{"compound": "RbH2I3O9", "space_group": "P1", "method": "r²SCAN", "electron density of states mass [m_e]": 5.9, "effective density of conduction states at 300 K [per cm³]": 3.6e+20, "distance to the next conduction band [eV]": 0.12, "hole mass [m_e]": 4.2, "hole density of states mass [m_e]": 6.7, "effective density of valence states at 300 K [per cm³]": 4.4e+20}
{"compound": "SrLaON", "space_group": "Pbcm", "method": "r²SCAN", "electron density of states mass [m_e]": 1.1, "effective density of conduction states at 300 K [per cm³]": 2.8e+19, "distance to the next conduction band [eV]": 0.01, "hole mass [m_e]": 1.0, "hole density of states mass [m_e]": 2.9, "effective density of valence states at 300 K [per cm³]": 1.2e+20}